Computed values

When GaPt (P6₃/mmc) is calculated with r2SCAN, the plasma frequency is 7.04 eV, the Fermi-surface rms average of vF is 11.8 ×10⁵ m/s, the ρ0λ product is 12.1 ×10⁻¹⁶ Ω m², the lowest plasma frequency ωp is 4.74 eV, the largest principal plasma frequency is 7.94 eV and the ρλ along the most favorable axis is 9.54 ×10⁻¹⁶ Ω m².
We ran r2SCAN on TiHfAs (I4/mmm) and found that its number of electrons in occupied 5d states per Hf atom is 3.2, its centre of gravity of the occupied Hf 5d states with respect to the Fermi energy is -2.65 eV, its number of electrons in occupied 3d states per Ti atom is 3.1, its centre of gravity of the occupied Ti 3d states with respect to the Fermi energy is -1.51 eV, its number of electrons in occupied 4s states per As atom is 1.4 and its centre of gravity of the occupied As 4s states with respect to the Fermi energy is -12.41 eV.
We ran r2SCAN on Ni₄Sc₃As₄ (Immm) and found that its reflectance at 450 nm is 45 %, its reflectance at 550 nm is 46 %, its reflectance at 633 nm is 52 % and its reflectance at 650 nm is 52 %.
When C₂₁H₁₈O₇ (P1) is calculated with r2SCAN+rVV10 shifted to the HSE06 gap, the calculated offset of the absorption onset above the band gap is 0.01 eV, the E_onset (direct absorption, α = 10/μm) is 2.52 eV, the α at 589 nm (direct transitions only) is 0.00 per μm and the ideal PCE at 0.5 μm absorber thickness (direct transitions only) is 11.9 %.
We ran r2SCAN+U on PuK₂RbI₆ (R3) and found that its Vzz(Rb) is 0.78 ×10²¹ V/m², its EFG asymmetry (Rb) is 0.23, its magnitude of e²qQ/h at the Rb site is 2.52 MHz and its maximum rubidium nuclear quadrupole resonance (NQR) frequency is 1.27 MHz.
When Ta₂Fe₃S₈ (Pbam) is calculated with r2SCAN, the DOS at EF is 0.15 per eV per atom.
We ran r2SCAN+rVV10 on AuC3NH5Cl (P21/m) and found that its bulk modulus K is 13 GPa.
We ran r2SCAN+rVV10 on ZnMgTe₂ (I4̄2d) and found that its valence-band hole effective mass within the ab plane is 0.70 m₀ and its effective hole mass along the crystallographic c axis is 0.68 m₀.